DFT results

Crystal; Space group; Case; Theory; Remark; Result
ordered In₀.₂Ga₀.₄Al₀.₄Sb (112̄0) surface; R3m, no. 160; 6.6 Å thick layer; r²SCAN0+D4; doubtful: the step to a band edge, which was taken from another method's bands, may not hold here; theoretical energy band gap 1.2 eV
2H-WS2; P63/mmc; neutral O interstitial, under +2% of biaxial strain in the (0001) plane, 24-atom cell, W-rich; PBE+D3(BJ); -; E_form 0.0 eV